Computed values

Formula & Symmetry & Theory & Remark & Result \\
\hline
PtN$_2$ & Pa$\bar{3}$ & DFT-PBEsol & - & ΔH$_f$ 0.2 eV/atom \\
Sr2Y2LiAgSe6 & Amm2 & DFT-r2SCAN & - & CBM effective mass 0.60 mₑ \\
Cu2AuAsSe4 & I-42m & TM & - & cell volume per atom 22 Å³/atom \\
GeHfO$_3$ & P2$_1$/m & DFT-r2SCAN & doubtful & CBM effective mass 0.82 mₑ \\